Calculated properties

formula & system & method & remark & result \\
\hline
InGaZnO4 (amorphous, low density, 5.53 g/cm³) & O atom (bonded to 3 In and 1 Zn; 3.57 Å from the defect) at interstitial H (charge +1; as a hydroxyl; nearest metals In at 2.6 Å, In at 2.6 Å, In at 2.7 Å, Ga at 2.8 Å and Ga at 2.8 Å) & HSE06 on r2SCAN geometries & such values missed their lab check; a learned potential made the glass; includes a lasting rearrangement of the glass & quadrupole coupling C_Q of ¹⁷O -2.67 MHz \\
bare Ru(0001) & O atom (in C5O5W; bonded to C, and to Ru of the surface; O-C 1.25 Å, O-surface Ru 2.16 Å) of reacted W(CO)6 (split into C5O5W (on Ru) and CO (on Ru)), coverage 0.99 per nm² & PBEsol ΔSCF on r2SCAN+rVV10 geometries & its lab check passed, but had no case like this; other products may be lower & core-level O 1s binding energy (from the Fermi level, calibrated to one measured line) 530.77 eV \\